{"compound": "Ba2Pd4CuSb3", "space_group": "P-4m2, No. 115", "method": "r²SCAN", "density [g/cm³]": 8.03}
{"compound": "Y6CoPt2", "space_group": "P2_1/c, No. 14", "method": "r²SCAN", "resistivity times mean free path along worst axis [×10⁻¹⁶ Ω m²]": 34.1}
{"compound": "MgNb2Ir2", "space_group": "P4/mbm, No. 127", "method": "r²SCAN", "mean Bader charge (Nb) [e]": 1.19, "mean Bader charge (Ir) [e]": -1.87}
{"compound": "SrMg2Zn2In2", "space_group": "R-3m, No. 166", "method": "r²SCAN", "states at the Fermi level [per eV per atom]": 0.26}